Computed values

Crystal & Space group & Case & Functional & Result \\
\hline
Li2Mg2Nb5Ir5Zn4Ga2 & Imm2 & - & DFT-HSE06 & calculated band gap 1.1 eV \\
Na3Ba2AgTe4 & P-3m1 & - & DFT-HSE06 & calculated Eg^dir 2.61 eV; bandgap calculated with spin–orbit coupling (SOC) 2.34 eV \\
Sc2ZrN2 & R-3m & - & r2SCAN+rVV10 & E_f -1.7 eV per atom \\
Cs2ScInF6 & Fm-3m & - & DFT-r2SCAN & ρ_calc 4.43 g cm⁻³; signed distance to the hull of all other phases (positive above) 49 meV per atom; cohesive energy (E_coh) 4.60 eV per atom \\
Rb2Na4Ba6Sr3Te12 & P4/mmm & - & G0W0 with spin-orbit coupling & calculated band gap 2.9 eV \\
Li2Ir & P63/mmc & - & DFT-r2SCAN & ρ_calc 7.86 g cm⁻³; signed distance to the hull of all other phases (positive above) 107 meV per atom; cohesive energy (E_coh) 3.58 eV per atom; DOS(EF) 0.52 per eV per atom \\
TiTa2N3 & P-62m & - & DFT-PBEsol & incompressibility 324 GPa \\
Cs8W3TeO16 & Pm & (1 1 1) facet & DFT-r2SCAN & γ_surf 0.2 J/m^2 \\
hcp cadmium metal & - & - & r2SCAN+rVV10 & net magnetic moment μ 0.0 μB/atom \\
Zr12Sn2TcSiO32 & Fmm2 & species: O2 & DFT-r2SCAN & O2 release energy 5.11 eV per molecule; mass of O2 liberated in step 1 per unit mass of starting material 1.9 % \\
Li4Ba3SrP4 & P-3m1 & (10-12) surface & DFT-r2SCAN & γ_surf 0.7 J/m^2 \\
Sr(HS2)(SH) & P21 & - & r2SCAN+rVV10 & shear modulus μ 12 GPa; modulus of elasticity 31 GPa \\
Pa2SnO6 & P-1 & - & DFT-r2SCAN & incompressibility 117 GPa \\
LaY3Hf2Ta2N10 & P1 & - & DFT-r2SCAN & shear modulus μ 74 GPa; modulus of elasticity 191 GPa \\
TaNb & P42/mmc & (2 1 1) facet & DFT-r2SCAN & electron work function 4.0 eV \\
CuTiTeO6 & C2 & - & DFT-r2SCAN & shear modulus μ 49 GPa; modulus of elasticity 128 GPa \\